We ran r²SCAN+rVV10, averaged at 300 K on BaSn₃S₄ (space group R3m) and found that its mean hole mass is 0.45 mₑ.